First-principles data

At the ωB97M-V//PBE0-D3(BJ) level, the gas-phase reaction Ru(C5Me5)2 → Ru(C5Me5) + C5Me5 (remark: not checked against measurements) shows a DH_298 (bond dissociation enthalpy) of 594.0 kJ/mol, a reaction free energy at 298 K and 1 bar of 510 kJ/mol, a reaction free energy at 500 K and 1 bar of 453 kJ/mol and a reaction free energy at 700 K and 1 bar of 398 kJ/mol.